First-principles data

PET-OMat-S (machine-learned potential) run on Cu2SiS3 [Imm2], in the Cu2GeS3 lattice (remark: without LO-TO splitting) finished: top zone-centre optical mode = 505 cm^-1
r2SCAN run on Sr2HfS4 (strontium hafnium sulfide) [Pbam] finished: theoretical smallest direct gap = 1.865 eV
SevenNet-l3i5 (machine-learned potential) run on Mo2B3 [Imm2] finished: bulk modulus K = 302 GPa
BLYP run on In2B2P3Sb [R3m] finished: cell volume per atom = 22.1 Å3/atom
r2SCAN run on HfNi2Si2 [I4/mmm], +1% uniaxial strain along [001] finished: ab-plane electron-phonon resistivity at 300 K = 15.65 μΩ·cm, ρph(300 K) along c = 8.303 μΩ·cm, EPC constant λ = 0.295, electronic mean free path at T = 300 K = 8.889 nm
PET-OMat-S (machine-learned potential) run on Ga7N2P4As [R3m] finished: min. optical phonon freq. at Γ (imag. as negative) = 40.40 cm^-1
r2SCAN run on La3AuGa2 [P4/mmm], -2.25% biaxial strain in the (001) plane, other dimensions held (remark: without LO-TO splitting) finished: top zone-centre optical mode = 143 cm^-1
OFR2 run on HgScAu2Si2 (mercury scandium gold silicide) [P-6m2] finished: E_form = -0.33 eV per atom
HSE06 run on cubic cadmium sulfide [F-43m] finished: theoretical bandgap = 1.80 eV [experiment: band gap = 2.4 eV (sphalerite)]
PBEsol run on intermetallic Zr4RuPd [P4/mmm] finished: min. optical phonon freq. at Γ (imag. as negative) = 77.26 cm^-1, ab-plane electron-phonon resistivity at 300 K = 24.60 μΩ·cm, ρph(300 K) along c = 46.96 μΩ·cm, EPC constant λ = 0.526, electronic mean free path at T = 300 K = 5.258 nm
PET-MAD-S 1.6 (machine-learned potential) run on hexagonal zirconium monoxide, +1.6% strain along [1-100], no Poisson relaxation (remark: without LO-TO splitting) finished: top zone-centre optical mode = 539 cm^-1
MS1 run on Au3BiS4 (gold bismuth sulfide) [I-42m] finished: theoretical bandgap = 0.00 eV